{"compound": "RbLiPtCl6", "space_group": "P312", "method": "r2SCAN+rVV10", "hole effective mass in the ab plane [m₀]": 8.7, "hole eff. mass (c direction) [m₀]": 7.5}